Calculated properties

1. CCCC(ads) → CCC(ads) + C(ads) on Ir(111): rev-vdW-DF2 (remark: this method missed its lab check) activation energy from the adsorbed reactant 1.07 eV
2. Mo(CH2CHCHCH2)* → Mo* + CH2CHCHCH2* on the Mo(110) surface: r2SCAN+rVV10//rev-vdW-DF2 (remark: the same calculation in rev-vdW-DF2 missed its lab check) activation energy from the adsorbed reactant 0.72 eV